ordered CdS₀.₅Se₀.₅ (space group #156)
functional: PBEsol
a-axis length: 4.216 Å
lattice parameter c: 6.883 Å
ρ: 5.265 g/cm³
average nearest-neighbor distance: 2.555 Å
min. S–1NN distance: 2.527 Å
largest S–ligand distance in the first coordination shell: 2.551 Å

LaSc₃N₄ (space group #65), atomic ordering with P1̄ symmetry
functional: PET-OMAD-S (machine-learned potential)
V/N: 12.9 A^3/atom

Zr2P2ClBr, sheet, -2% biaxial strain in its plane
functional: PBEsol
E(ε) − E(0): 0.774 meV/atom
mean in-plane 2D stress (positive = tensile): -0.055 N/m

MoTe₂, freestanding sheet, ΔL/L0 = +1.6% along the in-plane direction orthogonal to a shortest lattice vector, other dimensions clamped
functional: HSE06@PBE
conduction band minimum below the vacuum level: 3.33 eV